## LaPt4In (F-43m), -1% biaxial strain in the (001) plane
PBEsol results
D(E) averaged from about 0.2 eV below to about 0.2 eV above EF: 0.470 states/eV per atom
energy relative to the unstrained structure: 2.538 meV per atom
mean in-plane stress σ∥ (positive = tensile): -2.224 GPa

## ZrN (P6_3/mmc, #194), +1.5% axial strain in the [11-20] direction
PBEsol results
D(E) averaged from about 0.2 eV below to about 0.2 eV above EF: 0.254 states/eV per atom

## SnCdSe2 (P4mm, #99)
rev-vdW-DF2 results
D(E) averaged from about 0.2 eV below to about 0.2 eV above EF: 0.218 states/eV per atom
avg. Fermi velocity vF: 4.435 10⁵ m/s

## OsFeSr2O6 (Fm-3m, #225), biaxial ε∥ = +3%, (111) plane
PBEsol results
D(E) averaged from about 0.2 eV below to about 0.2 eV above EF: 0.730 states/eV per atom
spin polarization near the Fermi level: 29.97 %
maximum atom-resolved spin moment: 3.777 Bohr magnetons

## Ti2Sn2TeS3Se4, sheet
PBE results
D(E) averaged from about 0.2 eV below to about 0.2 eV above EF: 0.223 states/eV per atom

## RuMo (P-6m2, #187), external pressure of 5 GPa
rSCAN results
D(E) averaged from about 0.2 eV below to about 0.2 eV above EF: 0.826 states/eV per atom
avg. Fermi velocity vF: 5.387 10⁵ m/s

## Ru2CeSi2 (I4/mmm, #139), -1.5% equibiaxial strain in (001), other strain components zero
RPBE results
D(E) averaged from about 0.2 eV below to about 0.2 eV above EF: 1.101 states/eV per atom

## ZrTi2N2O (I4mm), +0.5% biaxial strain in the (100) plane
r2SCAN results
D(E) averaged from about 0.2 eV below to about 0.2 eV above EF: 0.483 states/eV per atom
energy relative to the unstrained structure: 0.674 meV per atom
mean in-plane stress σ∥ (positive = tensile): 1.987 GPa

## Ni3IrSi4 (Pm, #6)
r2SCAN results
D(E) averaged from about 0.2 eV below to about 0.2 eV above EF: 0.252 states/eV per atom

## InB4As5 (R3m, #160)
GFN1-xTB (tight binding) results
D(E) averaged from about 0.2 eV below to about 0.2 eV above EF: 0.207 states/eV per atom

## Au3Ag3Sb2 (R3m, #160), external pressure of 4 GPa
r2SCAN+D4 results
D(E) averaged from about 0.2 eV below to about 0.2 eV above EF: 0.362 states/eV per atom

## AgFeAsCl (R3m), on the lattice of AgNiAsCl
PBEsol results
D(E) averaged from about 0.2 eV below to about 0.2 eV above EF: 0.680 states/eV per atom
avg. Fermi velocity vF: 1.706 10⁵ m/s
spin polarization near the Fermi level: -84.22 %
maximum atom-resolved spin moment: 1.225 Bohr magnetons